Calculations on Al5AsSbP3 (Pm, #6) with PBE yield an average electron effective mass of 0.29 m₀. With PBEsol, we obtain for the (100) BaSeS3 surface (P21/m, #11) (d_slab = 16.3 Å) an E_vac − E_CBM of 3.71 eV. With PBEsol, we obtain for the (010) surface of HfZrO4 (Pmmn) (7.2 Å film) an ionization energy of 6.00 eV. With GFN1-xTB (tight binding), we obtain for a Ta_Nb center in MoNbSe4 (P-3m1, #164) (16.7% Ta doping) a density of electronic states g(E) within roughly 0.4 eV on either side of the Fermi level of 0.527 states/eV per atom. With r2SCAN, we obtain for Hg3CdZn2Te6 (Cm, #8) a theoretical Eg^dir of 0.419 eV. Calculations on a neutral V_Ti center in Ti2ZrPb3O9 (Pmm2, #25) (pure-element reservoirs, 30-atom supercell) with PBE yield a defect formation enthalpy ΔHf of 12.44 eV. With PBEsol, we obtain for Nb substituting for Zr (site 2 of 2) in HfZr3O8 (Amm2) (1 in 6) an energy of substitution of 3.35 eV. Calculations on a Zn_In center (site 2 of 2) in In2BAlN4 (I-4, #82) (1-in-10 replacement) with r2SCAN (remark: doubtful) yield a total magnetic moment per cell of 0.994 μB. With PBE, we obtain for IrMn3 (P63/mmc, #194) a density of electronic states g(E) within roughly 0.2 eV on either side of the Fermi level of 1.079 states/eV per atom. Calculations on Ge substituting for Sb (site 5 of 5) in BiSb5Te6 (P3m1) (20% Ge) with HSE06 yield a theoretical energy gap between occupied and unoccupied states of 0.000 eV. Calculations on Na5CuSb2 (R-3m) with PBEsol yield a formation energy of -0.32 eV atom⁻¹. Calculations on VHfSi4 (Amm2, #38) with vdW-DF-C09 yield a density of electronic states g(E) within roughly 0.2 eV on either side of the Fermi level of 0.599 states/eV per atom. With PBE, we obtain for HfTiGe2Si2 (C2) a volume per atom of 16.2 Å³ per atom. With PBEsol, we obtain for NbTaLu2O8 (P2, #3) an average electron effective mass of 3.96 m₀. Calculations on the (10-10) wurtzite indium(III) antimonide surface (d_slab = 8.1 Å) with PBE yield an ionization energy of 4.60 eV. Experiment gives InSb (F-43m) an ionisation energy of 4.77 eV (photothreshold). Calculations on AgTl (Pm-3m, #221) with PBE yield a volume per atom of 23.9 Å³ per atom.